Calculated properties

crystal & symmetry & system & theory & remark & result \\
\hline
the gas-phase reaction HfCpCl3 + Si(OH)(CH3)(OSiH3)2 → Hf(OSi(CH3)(OSiH3)2)CpCl2 + HCl & - & second reactant: a molecular model of a silanol beside a methyl; surface modeled: a low-k organosilicate & ωB97X-D3(BJ) & - & length of the reacting Hf–Cl bond in the first reactant 2.35 angstrom; Hf–Cl Mayer bond order in the first reactant (reacting bond) 1.10; net charge on the Hf atom in reactant 1 by Hirshfeld partitioning 0.56 e; bond distance d(H–O) (reactant 2, reacting bond) 0.96 angstrom; Mayer bond order of the second reactant's reacting hydrogen–oxygen bond 0.93 \\
freestanding (010)-oriented ZrO2 thin film 6 cation layers thick, cut from the ferroelectric orthorhombic Pca2_1 phase & - & polar axis [001], H2O-covered surfaces (2 H2O/27 Å² each) & r2SCAN+rVV10 & not checked against measurements; sensitive to the arrangement of H; the k-mesh can miss a band edge & electron affinity from the bulk CBM, averaged over both surfaces 2.82 eV \\
gaseous MnO3⁺ & - & triplet, rearranged, cation of: manganese trioxide & ωB97X-D3(BJ) & - & d_min(Mn–O) 1.555 angstrom \\
amorphous In-Ga-Zn-O (In:Ga:Zn = 3:2:1) & - & H atom (neighbours Ga at 1.76 Å (which has 2 O), In at 2.00 Å (5 O), In at 2.35 Å (5 O); nearest O at 2.55 and 2.72 Å) at an O vacancy holding one H (charge 0; as H on metal; the missing O was bonded to 2 In and 1 Ga; nearest metals Ga at 1.9 Å, In at 2.0 Å, In at 2.3 Å, Ga at 3.3 Å and Zn at 3.4 Å) & HSE06 on r2SCAN geometries & not checked against measurements; a learned potential made the glass; it may ionize in a larger cell; this form is never the stable one in HSE06 & A_iso(¹H) 77.1 MHz; ¹H HFCC (smallest-magnitude principal component) 71.7 MHz; ¹H hyperfine coupling tensor principal component (intermediate in magnitude) 72.4 MHz; A_max(¹H) (hyperfine principal value of largest magnitude) 87.1 MHz \\
O-vacancy defect with NH added, near the a-Al2O3/a-InGaZnO4 heterointerface & - & a-Al2O3 side of interface 2, d = 0.4 Å & hybrid DFT (HSE06) & one site in one model; the passivant doesn't stay bonded at the defect & net spin moment of the cell at charge +3 1 Bohr magnetons; peak single-atom spin from Hirshfeld population analysis, on N, in the +3 charge state 0.62 Bohr magnetons \\
Co4/Co(0001) & - & lowest-energy isomer identified, without surface reaction & r2SCAN+rVV10 & this method missed its lab check & energy released per atom when isolated adatoms aggregate into the cluster (positive if exothermic) 0.26 eV; E_detach (one atom to an isolated adatom) 0.39 eV; mean adsorption energy per atom relative to free atoms (positive = exothermic) 4.21 eV; energy required to break up into separate 2- and 2-atom clusters on the surface 0.76 eV \\
H2O2-mediated oxidation of the Ge–Ge bond of Ge(GeH3)(SiH3)(OH)-GeH3 (a molecular model of SiGe) in water & - & stepwise oxidative pathway, 1 M etchant, 3 added explicit waters & ωB97M-V/C-PCM//B3LYP-D4 & this method missed its lab check; in ωB97M-V/SMD it lies below a neighboring minimum, so is no barrier from that side & free energy of TS1 with respect to the isolated reactants at 25 °C (Ge–O formation with 3 H transfers) 117.0 kJ/mol \\
amorphous Si52N56H16 (a model of Si-rich SiN:H at 13 at.% H concentration) & - & reaction Si-N + H2 → Si-H + H-N of one molecule with one Si-N bond, at one 1.79 Å bond picked as typical, with the attacked Si bonded to 1 H, 2 N and 1 Si, and the leaving N to 3 Si at angles of 108° and 115° to the bond & r2SCAN on r2SCAN+rVV10 geometries & the same calculation in r2SCAN+rVV10 missed its lab check on reaction energies; the glass is a bond-switching model & reaction energy relative to the gas-phase molecule and the pristine glass (negative = exothermic) 1.17 eV \\
amorphous InGaZnO4 of low density (4.75 g/cm³) & - & In atom (bonded to 5 O; 3.22 Å from the defect) at interstitial H (charge +1; as a hydroxyl; nearest metals In at 2.7 Å, In at 2.8 Å, Zn at 2.9 Å, In at 3.2 Å and In at 3.6 Å) & DFT (r2SCAN) & not checked against measurements; a learned potential made the glass; includes a lasting rearrangement of the glass; without the cell's charged background, about 0.2 eV higher per unit of positive charge; with the core hole its sign may differ & initial-state In 1s core-level binding energy shift relative to the In average in the defect-free film 0.29 eV; change in the atom's initial-state In 1s binding energy on introducing the defect 0.27 eV \\
adsorbed NH3 on clean GaAs(110) & - & molecularly adsorbed at 0.74 per nm² & HSE06-D3//r2SCAN+rVV10 & the same calculation in r2SCAN+rVV10 missed its lab check & adsorption energy (negative if bound) -1.36 eV \\
N at the asymmetric 52.2° grain boundary (3 -4 0)/(2 -11 10) (Σ75) in bcc Mo & - & lowest arrangement found, 1.34 solute atoms per nm² & PBEsol + Landauer transport & the same calculation in r2SCAN missed its lab check on pure metals' clean boundaries & solute-induced increase in specific grain boundary resistance 0.059 fΩ m²; area-specific resistance 0.965 fΩ m²; average probability that an electron coming from the (3 -4 0) grain is reflected 54.3 %; average probability that an electron coming from the (2 -11 10) grain is reflected 53.6 %; Landauer conductance per unit cross-sectional area 0.5595 ×10¹⁵ S/m² \\
gas-phase reaction MoO2Br2 + Si(OH)(OSiH3)3 → MoO2(OSi(OSiH3)3)Br + HBr & - & second reactant: a molecular model of a lone silanol; surface modeled: silica & transition-state theory with Eckart tunneling on ωB97M-V//ωB97X-D3(BJ) & not checked against measurements & common logarithm of the high-pressure limiting rate coefficient in cm³ molecule⁻¹ s⁻¹ at 100 °C -22.1; common logarithm of the high-pressure limiting rate coefficient in cm³ molecule⁻¹ s⁻¹ at 200 °C -21.1; common logarithm of the high-pressure limiting rate coefficient in cm³ molecule⁻¹ s⁻¹ at 300 °C -20.4; common logarithm of the high-pressure limiting rate coefficient in cm³ molecule⁻¹ s⁻¹ at 400 °C -19.9 \\
gadolinium-doped Al0.83Sc0.17N, rocksalt phase, doping level 16.7% of cation sites & - & zero stress, one Al32Sc8Gd8N48 special quasirandom structure (SQS) & HSE06 on r2SCAN+rVV10 geometries & not checked against measurements; 4f levels left out & ΔEv relative to wurtzite (anion alignment) 0.94 eV; conduction band edge position relative to the wurtzite conduction band edge, aligned at the anions -1.01 eV \\
anatase cell of 8 TiO2 units with 5 of its titanium atoms replaced by germanium & - & single SQS, zero stress, space group P2 & r2SCAN+rVV10 & not checked against measurements & average Ti–ligand bond length 1.938 angstrom; length of the shortest bond to any titanium atom 1.913 angstrom; effective number of neighbours coordinating titanium 6; maximum atomic displacement of Ti relative to its ideal position 0.03 angstrom; average Ge–ligand bond length 1.892 angstrom; length of the shortest bond to any germanium atom 1.872 angstrom \\
adsorbed Cr monomer on fully H-capped Si(111) (one H per topmost Si) & - & - & DFT (PBEsol) & the same calculation in r2SCAN+rVV10 missed its lab check on metal adatoms & adatom adsorption energy, E_ads = E(slab+atom) − E(slab) − E(atom) -1.701 eV \\
4H-silicon carbide & P6_3mc & O_i defect, 4H polytype, charge -1, spin 1/2, about Cs symmetry, nucleus: C with 4 Si at 1.86 to 1.87 Å, 1.86 Å from the atom with the most spin, mean of 2 alike & PBEsol on HSE06 geometries & this charge is never the stable one; probably depends on the cell's size & ¹³C Fermi contact term a 25.8 MHz; dipolar ¹³C hyperfine coupling constant T (A∥ = a_iso + 2T) 0.84 MHz; site spin magnetisation (Voronoi-cell integration) 0.025 electrons \\
adsorbate-free Rh (111) facet & - & surface Rh atom (bonded to 9 Rh, and to N of the adsorbate; 0.2 Å above the adsorbate-free surface's top heavy atom; one of 2 alike) beside the adsorbed product of the step Hf(NMe2)4 → Hf(NMe2)3* + NMe2*, surface coverage 1.01 nm⁻² & PBEsol ΔSCF on r2SCAN+rVV10 geometries & its lab check passed, but had no case like this; the product may have lower forms & Rh 3d5/2 core-electron binding energy (CEBE) from EF on a scale anchored to one measured line 307.02 eV; rhodium 3d5/2 core-electron binding energy shift (ΔCEBE) from the same level in the substrate -0.20 eV \\
amorphous WO3 with 4.1 OH per nm² (a model of tungsten's native oxide) & - & reaction C2H3O2* + H* → AcOH at a full inhibitor layer of acetic acid (bound by AcOH + OH* → C2H3O2* + H2O; 3.4 per nm²), 1.46 nm² cell & optB88-vdW//r2SCAN+rVV10 & r2SCAN+rVV10 missed its lab check on layers' densities and losses; one patch of a glass that a learned potential made & reaction energy ΔE, products in the adsorbed state 0.62 eV; reaction energy to the separated products 1.44 eV; ΔE_des (gaseous product) 0.82 eV \\
transfer of one hydrogen atom from Si3H8* to the surface, leaving SiH3SiHSiH3*, on Ni/Si-terminated NiSi(111) with Si preadsorbed at an areal density of 2.6 nm⁻² & - & slab area 1.16 × 10⁻¹⁴ cm² per cell & harmonic transition-state theory on RPBE//rev-vdW-DF2 & the reactant is unbound in this method, so this means little & log10(kf/s⁻¹) at 200 °C 5.9; log10(kf/s⁻¹) at 300 °C 6.9; log10(kf/s⁻¹) at 400 °C 7.6 \\
MgCl2 (10-14) & - & ligand transfer Cl* + Hacac → acac* + HCl, which hands acac to a top Mg atom (originally bonded to 5 Cl), periodic surface cell, 1.56 nm² in area & r2SCAN+rVV10 & this method missed its lab check on barriers; a higher saddle may lie on the way; a lower path may exist; the saddle may be that of another motion & activation barrier relative to the adsorbed state 1.63 eV; relative energy of the transition state, with the separated reactants as zero 0.33 eV; energy barrier of the back reaction from the adsorbed products 0.14 eV \\
adatom-bearing Ir(111) & - & reaction Ir(acac)* → Ir(acac)(g) at the added Ir atom (originally bonded to 3 Ir), periodic surface cell, 1.59 nm² in area & RPBE//r2SCAN+rVV10 & not checked against measurements & desorption energy of the volatile etch product 4.21 eV \\
As substituting for Si at the coincidence interface of C54 TiSi2(001) with Si-terminated 3C-SiC(111) & - & substituting for Si 3.2 Å from the interface plane, one solute atom per 0.59 nm², matched at 3:7 surface cells, rotated by 10.7°, SiC strained by 1.6% and 1%, with a the shortest axis and c the longest & DFT (r2SCAN) & not checked against measurements; an idealized interface, with no sites tried inside the SiC & segregation energy E_seg (zero: solute substituting in bulk TiSi2, negative: bound) 0.06 eV \\
interstitial N at the metastable form of the coincidence interface of Al-terminated θ-CuAl2(001) with Ta-terminated WC-type TaN(0001) & - & interfacial solute density of one atom per 1.08 nm², 3:15 surface cells in coincidence at 15°, TaN side strained by 0.1% and -3.7% & DFT (PBEsol) & the same calculation in r2SCAN missed its lab check; an idealized interface, with no sites tried inside the TaN; the clean interface may be only metastable; the conductor would break within itself first; the fracture surfaces are metastable & Rice-Wang strengthening energy per solute atom (positive = strengthening, negative = embrittling), solute remaining on the TaN surface -1.00 eV \\
H2O/F⁻ ligand exchange in water ([InF5(H2O)]²⁻ → [InF6]³⁻) & - & - & r2SCAN-D4/SMD//B3LYP-D4 with 12 explicit outer waters & the same calculation in ωB97M-V/SMD missed its lab check; the method's mean absolute error on like measurements is 1.9 log units & binding constant expressed as log10 K at 25 °C -2.9 \\